formula	method	remark	log10 of the forward rate constant in s⁻¹ at 200 °C	log10 of the forward rate constant in s⁻¹ at 300 °C	log10 of the forward rate constant in s⁻¹ at 400 °C	log10(k_rev/s⁻¹) at 300 °C, per site at unit coverages	log10 of the reactive sticking coefficient at 300 °C
loss of one H atom from adsorbed CH3NCH2 to the W(110) surface, leaving CH3NCH* and H*	harmonic transition-state theory on optB88-vdW//rev-vdW-DF2	the same calculation in rev-vdW-DF2 missed its lab check on barriers	11.0	11.4	11.7	4.7	0.0